DFT results

orthorhombic PdSi in No. 62, silicon vacancy (VSi) by DFT (r2SCAN) (remark: not checked against measurements) → ΔVm (b axis) 1.5 Å3, Vineyard attempt frequency along b 9.2 THz